First-principles data

When a neutral Ni antisite on the P site (NiP) (9-fold site) in ScNi6P4 [No. 187] (33 atoms/cell) is calculated with DFT (PBEsol), the mean outward shift of the defect site's first shell of neighbours is 0.111 Å and the largest shift of a host atom is 0.132 Å.
When a neutral S antisite on the Sn site (SSn) (next to 2 S and 4 Se) in ZrSn2SSe5 [No. 8] (27 atoms/cell) is calculated with r2SCAN+D3(BJ), the mean outward shift of the defect site's first shell of neighbours is -0.046 Å and the largest shift of a host atom is 0.174 Å.
When a neutral P antisite on the Co site (PCo) in BaCo2P2O8 [No. 148] (52 atoms/cell) is calculated with DFT (r2SCAN), the mean outward shift of the defect site's first shell of neighbours is 0.102 Å and the largest shift of a host atom is 0.354 Å.
When a neutral vacancy on the Zr sublattice (VZr) (site 1 of 2) in Zr4NbC5 [No. 166] (30 atoms/cell) is calculated with DFT (r2SCAN), the mean outward shift of the defect site's first shell of neighbours is 0.129 Å and the largest shift of a host atom is 0.140 Å.
When a neutral Ag antisite on the Ca site (AgCa) in Sr2CaAg2 [No. 127] (30 atoms/cell) is calculated with DFT (r2SCAN), the mean outward shift of the defect site's first shell of neighbours is 0.079 Å and the largest shift of a host atom is 0.201 Å.
When a neutral Si vacancy in LaCu2GeSi [I4mm] (25-atom cell) is calculated with DFT (r2SCAN), the mean outward shift of the defect site's first shell of neighbours is 0.168 Å and the largest shift of a host atom is 0.238 Å.
We ran DFT (r2SCAN) on a neutral vacancy on the N sublattice (VN) in Zr4N [No. 221] (40 atoms/cell) and found that its mean outward shift of the defect site's first shell of neighbours is 0.054 Å and its largest shift of a host atom is 0.054 Å.
When a neutral Al antisite on the Ga site (AlGa) (site 2 of 3) in Cu4Ga3AlO8 [No. 10] (32 atoms/cell) is calculated with DFT (r2SCAN), the mean outward shift of the defect site's first shell of neighbours is -0.051 Å and the largest shift of a host atom is 0.053 Å.